Computed values

1. Na2EuSiO4 in I-42m: r2SCAN conduction-band effective mass 0.44 m_e
2. TlBaPaS4 in I4mm: r²SCAN+rVV10 conduction-band effective mass 2.80 m_e
3. C12H13NO4 in P-1: r²SCAN+rVV10 conduction-band effective mass 2.50 m_e
4. monoclinic LiScOS in P2_1/c, #14: r2SCAN conduction-band effective mass 2.10 m_e
5. tetragonal NaAgFeF6 in P4_2nm, #102: r²SCAN+U conduction-band effective mass 2.60 m_e
6. trigonal RbYPuBr6 in P-31c, #163: r²SCAN+rVV10 conduction-band effective mass 6.40 m_e
7. trigonal Rb3Mg2SnBr9 in P-3m1, #164: r²SCAN+rVV10 conduction-band effective mass 0.35 m_e
8. perovskite potassium vanadium trifluoride: r²SCAN+U conduction-band effective mass 0.54 m_e
9. monoclinic Li4SnGeO6 in C2, #5: r2SCAN conduction-band effective mass 0.49 m_e
10. orthorhombic K5V3F14 in Cccm, #66: r²SCAN+U conduction-band effective mass 50.00 m_e
11. orthorhombic BaSrPdO3 in Imm2, #44: r2SCAN conduction-band effective mass 0.50 m_e
12. monoclinic K3ZnFe2F9 in C2, #5: r²SCAN+U conduction-band effective mass 0.52 m_e
13. triclinic AgSeO4 in P-1, #2: r2SCAN conduction-band effective mass 4.20 m_e
14. rhombohedral Mn(CO3)2 (manganese(IV) carbonate) in R-3, #148: r²SCAN+U+rVV10 conduction-band effective mass 11.00 m_e
15. cubic Ag2MgNiF6 in Fm-3m, #225: r²SCAN+U conduction-band effective mass 0.48 m_e
16. TlUO3 in Pm-3m: r²SCAN+U conduction-band effective mass 2.20 m_e
17. monoclinic Tl2InPuBr8 in P2/m, #10: r²SCAN+rVV10 conduction-band effective mass 22.00 m_e
18. monoclinic KHfPS5 in C2/m, #12: r²SCAN+rVV10 conduction-band effective mass 1.30 m_e
19. Cs8HfMo6O24 in C2/m: r2SCAN conduction-band effective mass 9.30 m_e
20. monoclinic HgCdPCl2 in C2/m, #12: r²SCAN+rVV10 conduction-band effective mass 0.41 m_e
21. monoclinic Na5GeP3 in P2_1/c, #14: r2SCAN conduction-band effective mass 1.00 m_e
22. monoclinic Na2Al2Se3 in C2/m, #12: r2SCAN conduction-band effective mass 0.47 m_e
23. trigonal Ca3Ga3SbSi2O14 in P321, #150: r2SCAN conduction-band effective mass 0.47 m_e
24. monoclinic FrRbTe5 in Cm, #8: r²SCAN+rVV10 conduction-band effective mass 0.26 m_e